Q: What does r2SCAN meta-GGA give for Zn2Si2SbP3 [C2, no. 5]?
A: The ΔEf is -0.3 eV atom⁻¹.